Calculated properties

r2SCAN predicts that Ta2IrPd6 (C2/m) has a formation energy per atom of -0.41 eV per atom.

r2SCAN gives TiCoSi (Pnma) a saturation magnetization of 0.25 T and a Fermi-level spin polarization of 16 %.

r2SCAN gives Y2Pd (Pnma) a plasma frequency of 2.43 eV, an rms band velocity at the Fermi level of 2.31 ×10⁵ m/s, a resistivity–mean free path product (ρλ) of 20.7 ×10⁻¹⁶ Ω m², a lowest plasma frequency ωp of 1.73 eV, a max. plasma freq. of 3.12 eV and a ρλ product along the best axis of 13.2 ×10⁻¹⁶ Ω m².

r2SCAN gives ZrTi2Rh2In3 (Amm2) a K0 of 131 GPa.